{"formula": "intermetallic Ir2CoNi", "sg": "I4/mmm", "case": "Pt on the Ni site (Pt(Ni)), 1/8 substitution", "xc": "DFT (PBEsol)", "DOS within ~0.4 eV of EF [states/eV per atom]": 1.431, "spin polarisation in the vicinity of the Fermi level [%]": -11.04, "total magnetization of the cell [Bohr magnetons]": 7.702, "maximum local spin moment [Bohr magnetons]": 0.884}
{"formula": "BeZn2Te3 (beryllium zinc telluride)", "sg": "P3m1", "case": "(11-20) surface plane, 4.2 Å slab", "xc": "hybrid DFT (HSE06)", "calculated direct gap Eg,dir [eV]": 3.381}
{"formula": "Ge7Si9", "sg": "Cm", "xc": "DD-RSH-CAM", "calculated largest gap near EF [eV]": 0.982, "calculated E_gap (HOMO-LUMO) [eV]": 0.982}
{"formula": "LaUAs2 (lanthanum uranium arsenide)", "sg": "P4/mmm", "xc": "SevenNet-0 (machine-learned potential)", "ω_max(Γ) of the simulation cell [cm⁻¹]": 162.2, "UAs–LaAs mixing energy (Fm-3m endmembers as reference) [meV/atom]": 50.91}
{"formula": "ScTiSi (scandium titanium silicide)", "sg": "P4/nmm", "case": "(001) surface plane, 7.2 Å slab", "xc": "DFT (r2SCAN)", "surface energy [J/m^2]": 1.06}
{"formula": "intermetallic PtCuZn3Sn2", "sg": "P63/mmc", "case": "neutral Zn-on-Sn antisite defect (Zn(Sn)), 42-atom simulation cell", "xc": "rMS-RPBEl", "DOS within ~0.4 eV of EF [states/eV per atom]": 0.255}
{"formula": "Pd2AsTe(010) slab", "sg": "P21/c", "case": "6.4 Å slab", "xc": "DFT (PBEsol)", "work function [eV]": 4.88}
{"formula": "CuBC4N4", "sg": "P-43m", "case": "W on the Cu site (W(Cu)), 1/4 substitution", "xc": "WC", "total magnetization of the cell [Bohr magnetons]": 1, "maximum local spin moment [Bohr magnetons]": 0.267}
{"formula": "Ca3Cu2Ni2As4", "sg": "P-3m1", "case": "neutral Ni vacancy, 33-atom cell, from the pure elements", "xc": "hybrid DFT (HSE06)", "remark": "doubtful: it includes the strain energy of another functional's geometry", "E_f [eV]": 1.46}
{"formula": "FeNiMn12Pd2", "sg": "Amm2", "xc": "DFT (PBEsol)", "remark": "doubtful", "volume per atom [Å³/atom]": 10.9}
{"formula": "intermetallic Rh2NiAl", "sg": "Fm-3m", "xc": "hybrid DFT (HSE06)", "net spin moment [μB/atom]": 0.59}
{"formula": "Ca10PbSb5 (calcium lead antimonide)", "sg": "Amm2", "case": "middle pair", "xc": "PET-OMat-S (machine-learned potential)", "pairwise interaction energy ΔE_int (positive = repulsive) [eV]": 0.072}
{"formula": "Cd4SSe3(010) slab", "sg": "C2/m", "case": "9.8 Å slab", "xc": "hybrid DFT (HSE06)", "work function [eV]": 5.19}
{"formula": "intermetallic YSc2Al", "sg": "P4/mmm", "xc": "r2SCAN+SOC", "DOS within ~0.4 eV of EF [states/eV per atom]": 1.191}
{"formula": "Y3NbRu4", "sg": "P4/mmm", "case": "(110) surface, 4.6 Å film", "xc": "hybrid DFT (HSE06)", "calculated energy band gap [eV]": 0.00}
{"formula": "intermetallic Ba7ZrCa4Au4", "sg": "Fmm2", "case": "near pair", "xc": "DFT (r2SCAN)", "remark": "doubtful", "pairwise interaction energy ΔE_int (positive = repulsive) [eV]": -0.202}
{"formula": "SnGe3Te4", "sg": "Cmc21", "xc": "MACE-MPA-0 (machine-learned potential)", "remark": "doubtful: it includes the strain energy of another functional's geometry", "SnTe–GeTe mixing energy (Pnma endmembers as reference) [meV/atom]": 24.83}
{"formula": "intermetallic YNi2CuGa4(11-20) slab", "sg": "R-3m", "case": "4.1 Å slab", "xc": "DFT-LDA", "remark": "doubtful: it includes the strain energy of another functional's geometry", "surface energy [J/m^2]": 1.50}
{"formula": "Ba2SnBiO6", "sg": "Fm-3m", "case": "Zr substituting for Sn, 1 in 4", "xc": "hybrid DFT (HSE06)", "DOS within ~0.4 eV of EF [states/eV per atom]": 0.147}
{"formula": "URu2Si2 (uranium ruthenium silicide)", "sg": "I4/mmm", "measured": "ordered moment 0.03 μB (for U, approximate saturation moment)", "xc": "DFT (PBEsol)", "remark": "not the ground state", "DOS within ~0.2 eV of EF [states/eV per atom]": 1.180, "spin polarisation in the vicinity of the Fermi level [%]": 52.07, "maximum local spin moment [Bohr magnetons]": 1.531}
{"formula": "fergusonite LuNbO4", "case": "Sb on the Nb site (Sb(Nb)), 1/4 substitution", "xc": "DFT (PBEsol)", "substitutional energy [eV]": 4.89}
{"formula": "intermetallic CoCuSn4", "sg": "P4/mmm", "case": "Fe on the Cu site (Fe(Cu)), 1/4 substitution", "xc": "DFT-LDA", "DOS within ~0.4 eV of EF [states/eV per atom]": 0.546}
{"formula": "SnZnS2 (tin zinc sulfide)", "sg": "P63mc", "xc": "r2SCAN+rVV10", "a [angstrom]": 3.802, "unit-cell parameter c [angstrom]": 14.88}
{"formula": "CsYIn2Br6 (cesium yttrium indium bromide)", "sg": "R3", "case": "neutral Y-on-In antisite defect (Y(In)) (site 2 of 2), 30-atom simulation cell", "xc": "MGGAC", "total magnetization of the cell [Bohr magnetons]": 2.004, "maximum local spin moment [Bohr magnetons]": 0.636}